Within PBE0-D3(BJ)//ωB97X-D3(BJ), the gas-phase dissociative ionization e⁻ + TiClI → TiCl⁺ + I + 2 e⁻ (remark: not checked against measurements) is found to have an Eth (thermochemical, 0 K) of 10.62 eV.
the electron-impact fragmentation of PdI2 gas into the cation PdI⁺ and the atomic anion I⁻ was studied in PBE0-D3(BJ)//ωB97X-D3(BJ) (remark: not checked against measurements; a ground state's spin is unsure), where its Eth (thermochemical, 0 K) equals 7.33 eV.
Within r2SCAN-D4//ωB97X-D3(BJ), the gas-phase dissociative ionization e⁻ + SbH2(NEtMe) → SbH2⁺ + NEtMe + 2 e⁻ (remark: not checked against measurements) is found to have an Eth (thermochemical, 0 K) of 10.64 eV.
Within r2SCAN-D4//ωB97X-D3(BJ), the gas-phase dissociative electron attachment e⁻ + CuCp(PH3) → Cu(PH3)⁻ (as loosely held pieces) + Cp (remark: not checked against measurements) is found to have an Eth (thermochemical, 0 K) of 2.93 eV.
Within CCSD(T)//ωB97X-D3(BJ), the gas-phase dissociative ionization e⁻ + SH(OMe) → S(OMe) + H⁺ + 2 e⁻ (remark: not checked against measurements) is found to have an Eth (thermochemical, 0 K) of 16.86 eV.
dissociative ionization of gaseous InHF into InH + F⁺ + 2 e⁻ by electron impact was studied in PBE0-D3(BJ)//ωB97X-D3(BJ) (remark: not checked against measurements), where its Eth (thermochemical, 0 K) equals 20.99 eV.
Within ωB97M-V//ωB97X-D3(BJ), gas-phase dissociative attachment (e + Co(CO)2(NO)(PH3) → NO⁻ + Co(CO)2(PH3)) (remark: not checked against measurements; spin-contaminated) is found to have an Eth (thermochemical, 0 K) of 1.59 eV.
the gas-phase ion-pair formation e⁻ + Ta(NMe2)4 → Ta(NMe2)3⁺ + NMe2⁻ + e⁻ was studied in PBE0-D3(BJ)//ωB97X-D3(BJ) (remark: not checked against measurements), where its Eth (thermochemical, 0 K) equals 8.01 eV.
Within r2SCAN-D4//ωB97X-D3(BJ), the gas-phase dissociative electron attachment e⁻ + Ta(NtBu)Br → Ta(NtBu)⁻ + Br (remark: not checked against measurements; a ground state's spin is unsure) is found to have an Eth (thermochemical, 0 K) of 3.57 eV.
Within PBE0-D3(BJ)//ωB97X-D3(BJ), the electron-impact fragmentation of InHF gas into the cation InH⁺ and the atomic anion F⁻ (remark: not checked against measurements) is found to have an Eth (thermochemical, 0 K) of 8.26 eV.
the gas-phase ion-pair formation e⁻ + α-terpinene → C9H13⁺ (SMILES C[CH]C1=CC=C(C)CC1) + CH3⁻ + e⁻ (parent molecule: 1-isopropyl-4-methyl-1,3-cyclohexadiene) was studied in CCSD(T)//ωB97X-D3(BJ) (remark: not checked against measurements), where its Eth (thermochemical, 0 K) equals 9.21 eV.
dissociative ionization of gaseous SnH2I into SnHI + H⁺ + 2 e⁻ by electron impact was studied in B2GP-PLYP-D3(BJ)//ωB97X-D3(BJ) (remark: not checked against measurements), where its Eth (thermochemical, 0 K) equals 15.07 eV.
the gas-phase dissociative electron attachment e⁻ + Ru(PhEt)(chd) → Ru(chd)⁻ + PhEt (PhEt: ethylbenzene, chd: 1,3-cyclohexadiene) was studied in PBE0-D3(BJ)//ωB97X-D3(BJ) (remark: not checked against measurements), where its Eth (thermochemical, 0 K) equals 2.74 eV.
Within r2SCAN-D4//ωB97X-D3(BJ), the gas-phase electron-impact dissociative ionization e + ZrH3(SH) → ZrH2(SH)⁺ + H + 2e (remark: not checked against measurements) is found to have an Eth (thermochemical, 0 K) of 10.14 eV.
gas-phase dissociative attachment (e + Ge(SiH3)3 → SiH3⁻ + Ge(SiH3)2) was studied in B2GP-PLYP-D3(BJ)//ωB97X-D3(BJ) (remark: not checked against measurements), where its Eth (thermochemical, 0 K) equals 1.17 eV.
the gas-phase dissociative ionization e⁻ + ZnCl(OPh) → ZnCl + OPh⁺ + 2 e⁻ was studied in B2GP-PLYP-D3(BJ)//ωB97X-D3(BJ) (remark: not checked against measurements), where its Eth (thermochemical, 0 K) equals 11.48 eV.